DFT results

## C1 Co1 Ga2 W3 [Fd-3m], (311) surface plane, spin-paired calculation
PBEsol results
surface energy: 2.60 J/m²

## In8Ge6O21(BO3)(PO4) [P1]
r2SCAN results
volumetric mass density: 5.52 g cm⁻³
energy above the convex hull of competing phases: 56 meV atom⁻¹
cohesion energy: 4.85 eV atom⁻¹

## zircon-type scandium vanadate
r2SCAN results
volumetric mass density: 3.78 g cm⁻³
energy above the convex hull of competing phases: -55 meV atom⁻¹
cohesion energy: 6.48 eV atom⁻¹
measured: density = 3600 kg/m³, or 3.6 g/cm³

## Ta16CuGe4C8Se8 [P63/mmc]
r2SCAN results
compression modulus: 116 GPa